Q: What does r2SCAN+rVV10 give for Na on the Si site in tetragonal tribarium silicate (Ba$_{3}$SiO$_{5}$) (space group I4/mcm) (1 of 4 replaced)?
A: The substitution energy is 11.79 eV.

Task: estimate the DFT (LDA) result for tetragonal CuLaCa$_{2}$ (space group P4mm).
Answer: DOS within ~0.4 eV of E$_{F}$ 1.117 states/eV per atom

Q: What does DFT-HSE06 give for a neutral Pd monovacancy (site 1 of 5) in tetragonal AgPd$_{14}$Cr (space group P4/mmm) (32-atom supercell) (remark: doubtful)?
A: The total spin magnetic moment of the cell is 0.852 μB.

Q: What does OFR2 give for Se on the S site (site 5 of 6) in trigonal SnNbZrS$_{6}$ (space group P3m1) (1 of 24 replaced)?
A: The DOS within ~0.4 eV of E$_{F}$ is 0.274 states/eV per atom.

Task: estimate the HISS result for a (010) surface slab of CoFe$_{3}$Mn (with a thickness of about 8 Å, orientation given in the ordered crystal's own axes).
Answer: DOS within ~0.2 eV of E$_{F}$ 0.191 states/eV per atom, spin polarization around the Fermi energy 9.73 % and largest local magnetic moment (spin contribution) 4.012 μB

Q: What does DFT-HSE06 give for tetragonal PdLaGeP(100) surface (space group P4/nmm) (slab thickness = 6.2 Å) (remark: doubtful: it includes the strain energy of another functional's geometry)?
A: The surface formation energy is 1.21 J m-2.

Task: estimate the OFR2 result for orthorhombic MoVTa (space group Imma).
Answer: DOS within ~0.4 eV of E$_{F}$ 0.550 states/eV per atom

Q: What does DFT-HSE06 give for a neutral O monovacancy (site 3 of 7) in monoclinic Al$_{2}$GeSiO$_{7}$ (space group Cc) (vs. pure elements, 44 atoms/cell)?
A: The ΔE$_{f}$ is 6.51 eV.